DFT results

- sinoite (Si₂N₂O), Al at the Si position, charge -1, atom: Si with 1 O at 1.58 Å and 3 N at 1.73 to 1.74 Å, 3.1 Å from the defect: DFT-r2SCAN ground-state q_Bader(Si) 3.12 e, defect-induced change in the Bader charge on silicon -0.01 e
- α-quartz SiO2(0001) with 9.7 F per nm², surface Si atom (bonded to 2 F and 2 O; 1.3 Å below the surface's top heavy atom; one of 7 alike): r2SCAN on r2SCAN+rVV10 geometries ground-state partial charge on Si from Bader analysis 3.26 e, Bader charge on Si in the core-hole state, including the charge of the hole 3.58 e
- clean (110) surface of RuAl, Si atom (bonded to 3 Cl and Si; one of 2 alike) of intact adsorbed Si2Cl6, areal coverage of 1.00 per square nanometer: r2SCAN on r2SCAN+rVV10 geometries (remark: at best metastable, as a reacted form is lower) ground-state partial charge on Si from Bader analysis 2.11 e, Bader charge on Si in the core-hole state, including the charge of the hole 1.05 e, gain in QTAIM electron population of the adsorbate due to the core hole (exaggerates the charge transfer) 0.95
- bare Si(100), with buckled dimers (p(2×2)), surface Si atom (bonded to 3 Si, and to Ti of the adsorbate; 0.1 Å below the adsorbate-free surface's top heavy atom; one of 2 alike) beside intact adsorbed Ti(NMe2)4, coverage 0.85 per nm²: r2SCAN on r2SCAN+rVV10 geometries (remark: partly dissociated, with a bond stretched by over 18%) ground-state partial charge on Si from Bader analysis -0.04 e, Bader charge on Si in the core-hole state, including the charge of the hole -1.30 e